First-principles data

hybrid DFT (HSE06) gives orthorhombic FeCu4CoAl6 in #38 a calculated band gap of 0.00 eV.